| Compound | Space group | Theory | Remark | Result |
|---|---|---|---|---|
| Zr3MnO | Pm-3m | PET-OMat-S (machine-learned potential) | without LO-TO splitting | highest zone-center phonon 484 cm⁻¹ |
| ScB3N4 | Pm | r2SCAN+SOC | doubtful: it includes the strain energy of another functional's geometry | formation energy -1.1 eV per atom |